Computed values

formula	symmetry	case	method	V/N [A^3/atom]
manganese tin tantalum oxide (MnSn2TaO8)	#65	-	PBEsol	11.6
Ti2TaMo	P4/mmm	-	EAM (force field)	17.0
Rb3TcO4	I-42m	-1% uniaxial strain along [100]	r²SCAN	21.0
Zn2Cd2SeTe3	Amm2	-	MACE-MPA-0 (machine-learned potential)	31.5